ωB97M-V/C-PCM//B3LYP-D4 gives aqueous Sn-O scission with H2O2 as the etching species (no O-O cleavage, Sn(OH)F2-OSn(OH)3 cluster for SnO2) (plus 3 explicit H2O, etchant conc. 1 M, route beginning with attachment of the incoming group to the metal) (remark: this method missed its lab check; the change with temperature is unreliable; rough, as its top isn't a saddle; the metal has fewer neighbors than in many solids, so may react far more easily than its film; the metal may hold too few waters; ωB97M-V's barriers on metals are below measured ones; forms with a further bridge, which can be much lower, were left out) a log10 of the Eyring rate per bond in s⁻¹ (80 °C, 1 mol/L of etchant) of 2.3. HSE06 + transition-state theory with a kT/h prefactor gives an O vacancy near the interface of monoclinic HfO2(001) on amorphous SiO2 (0.6 Å into the amorphous SiO2 from interface 2, total charge +1, reaction: H in the O vacancy → the vacancy + H on a nearby anion) (remark: one path at one site in one model; not checked against measurements) a log10 of the zero-point-corrected forward rate per second (at 125 °C) of -20.1 and a log10 of the zero-point-corrected forward rate per second (at 400 °C) of -6.4. CCSD(T)//ωB97X-D3(BJ) gives the gas-phase dissociative electron attachment e⁻ + Y(tBu)Cl2 → YCl2 + tBu⁻ (remark: not checked against measurements) a thermochemical threshold energy at 0 K of 2.61 eV. RPBE on rescaled rev-vdW-DF2 geometries predicts that substitutional As at the Si site 1.9 Å below the Co/Si-terminated CoSi2(110) surface (remark: the same calculation in rev-vdW-DF2 missed its lab check on pure metals) has a substitution energy (As taken from gaseous AsH3 minus 3/2 H2, Si returned to solid Si) of 0.48 eV and a segregation energy (from the like site 3.8 Å deep, negative if this site is favored) of 0.01 eV.